r2SCAN predicts that Ni$_2$Be$_2$Si in I4/mmm has an average volume per atom of 9.5 A^3/atom.
r2SCAN gives Zr2NiSiP in P63/mmc a computed E$_{gap}$ of 0.00 eV.
r2SCAN+rVV10 predicts that CsCrCl3 in P21/c has a maximum local magnetic moment of 3.38 Bohr magnetons, a magnetic polarization J of 0.00 T and a lowest energy among non-FM spin configurations, referenced to FM of -6 meV per magnetic atom. Experimentally, CsCrCl3 (phase not stated) has an ordered moment of 3.2 μB (for Cr, neutron diffraction).
r2SCAN+rVV10 gives Ra$_2$PtUO$_6$ in I4/m an average volume per atom of 16.4 A^3/atom.
optB86b-vdW predicts that SiNF in Pca2$_1$ has a computed offset of the lowest direct gap above the band gap E$_g$ in a free-standing single layer of 0.00 eV, a monolayer ionization potential of 8.46 eV, a vacuum level difference across the freestanding monolayer of 0.00 eV, a computed bulk-to-monolayer band-gap widening of 0.16 eV and a total magnetic moment per area of an isolated single layer of 0 μB per nm².
r2SCAN+U gives K$_4$MgCr$_2$F$_{11}$ in Pmma a spin polarisation of the current along its most favourable direction of 0.0 %, a maximum altermagnetic spin splitting of 0.00 eV and an average altermagnetic spin splitting of 0.000 eV.
r2SCAN+rVV10 predicts that Li$_3$AlS$_3$ in C2/m has an average volume per atom of 17.7 A^3/atom.
PBE+U gives CaCo(TeO3)2 in P21/c a crystal density of 5.31 g cm⁻³.